{"formula": "a Si dangling bond (backed by two O and one Si) near the interface of SiO2 on Si(110)", "case": "1.4 Å into the amorphous SiO2 from interface 1, total charge 0, reaction: Si-H + NH3 → Si-NH2 + H2", "xc": "RPBE", "remark": "one path at one site in one model; an end point may not be fully relaxed; more than one step, with one saddle converged; not checked against measurements", "ΔETS relative to a lone neutral passivated DB and NH₃ gas [eV]": 2.50}
{"formula": "Si dangling bond back-bonded to three Si atoms near the Al₂O₃/Si(001) interface", "case": "0.9 Å into the Si from interface 1, the upper (001) face of Si against Al2O3, total charge 0, reaction: Si-H + NH3 → Si-NH2 + H2", "xc": "DFT (r2SCAN)", "remark": "one path at one site in one model; an end point may not be fully relaxed; more than one step, with one saddle converged; not checked against measurements", "ΔETS relative to a lone neutral passivated DB and NH₃ gas [eV]": 1.64}